Calculated properties

formula & theory & remark & result \\
\hline
O adsorbed on monolayer Pt on Pd(111) & the mean of r²SCAN and BEEF-vdW & - & oxygen adsorption energy (θ = 1/4 ML) -1.14 eV; differential E$_{ad}$ of O (θ from 1/4 to 1/2 ML) -0.438 eV; O adsorption energy (θ = 1/2 → 1 ML) 0.701 eV; Δφ(θ = 1/4 ML) 0.12 eV; perpendicular O–substrate stretch at θ = 1/4 ML 463 cm^-1; energy of surface–subsurface layer interchange in the presence of chemisorbed O -0.11 eV/atom \\
O$_{ads}$ on Ir(111) (O$_2$ dose 100 L, dosing temperature 300 K) & kinetic Monte Carlo on the mean of r²SCAN and BEEF-vdW & a bulk oxide is more stable & atomic oxygen coverage Θ 0.53 ML \\
B jump along Si(0)-Si(2+)-O in model A of the SiO$_2$/Si(001) interface (entry 34, with Si-Si bond length 2.38 Å and Si-O-Si bond angle 142°) & HSE06 hybrid DFT & - & defect formation energy E$_{form}$, taking the atom in crystalline silicon as the reference 2.67 eV; energy after the jump minus energy before -0.469 eV; migration barrier E$_m$ 0.188 eV \\
Ir Σ11(113) GB with C segregated to interstitial site 1 in a 2× supercell & PET-MAD (a learned potential) & - & segregation energy per defect -0.544 eV; grain-boundary energy γ$_{GB}$ 0.0968 J m-2; excess volume V$_{ex}$ 0.309 Å \\